Simulation summary

Formula; Space group; Functional; Remark; Energy of formation [eV per atom]; experimental value
CsLiCuAgBr4; C2; PET-OMAD-S (machine-learned potential); -; -1.05; -
BaLa2Ag3; P4/mmm; r2SCAN+SOC; -; -0.25; -
TiTaMo2Ge2; P4mm; DFT (PBEsol); -; -0.32; -
LuNbGe4; Amm2; hybrid DFT (HSE06); -; -0.44; -
Cs3KRb2Au3Br3; Cm; DFT (PBEsol); -; -0.97; -
Pb3SnS3Se; R3m; PET-OMAD-S (machine-learned potential); -; -0.52; -
Sr2CuGa; R3m; hybrid DFT (HSE06); -; -0.24; -
BaSr2NiS2O2; P1; vdW-DF-cx; doubtful: it includes the strain energy of another functional's geometry; -2.05; -
PtRh5; P-62m; optB88-vdW; doubtful: it includes the strain energy of another functional's geometry; 0.05; -
PdBaAs; P-6m2; PET-OMAD-S (machine-learned potential); -; -0.91; -
ScZr2MgN; P4/mmm; DFT (r2SCAN); -; -0.86; -
strontium hexafluorogermanate (SrGeF6); Fm-3m; DFT (r2SCAN); -; -3.30; -
FeCo3Ni2Zn2N2; Fmmm; PET-OMat-S (machine-learned potential); -; -0.14; -
Hg3SSe2; I-4m2; PET-OMat-S (machine-learned potential); -; -0.17; -
Pb3SrO4; Cmmm; hybrid DFT (HSE06); -; -1.28; -
BaCu2Sb2; P4/nmm; OFR2; -; -0.53; -
CsPbCl3; Cmcm; hybrid DFT (HSE06); -; -1.62; -
CdB2GeO6; R-3; DFT (r2SCAN); -; -2.17; -
Ca2Rh3Li; R-3m; PET-OMat-S (machine-learned potential); -; -0.35; -
Ta5Pd; Cmmm; MACE-MPA-0 (machine-learned potential); -; -0.09; -
Pt2Se3Te; P3m1; rVV10; -; -0.34; -
Cu2HgSiS4; Pc; WC; doubtful: it includes the strain energy of another functional's geometry; -0.42; -
BaAu3In; I4mm; rev-vdW-DF2; -; -0.52; -
Mn3FeB4; Pm; DFT (r2SCAN); -; -0.44; -
ZrGa2In; P4/mmm; DFT (PBEsol); -; -0.40; -
Sr6SeSTe4; C2/m; r2SCAN+SOC; -; -2.14; -
osmium diselenide (OsSe2); Pa-3; PET-OMAD-S (machine-learned potential); -; -0.25; formation enthalpy = -120.1 kJ/mol (298.15 K)
YLuAl2O6; R-3; DFT (r2SCAN); -; -3.43; -
TaZr2TiN4; Pmm2; MS2; -; -1.61; -
AgIn5S4Se4; P-42m; hybrid DFT (HSE06); -; -0.62; -
KNaCdSnS4; I-4; DFT (PBEsol); -; -0.84; -
Sc2HfZn; P4/mmm; mBEEF; -; -0.17; -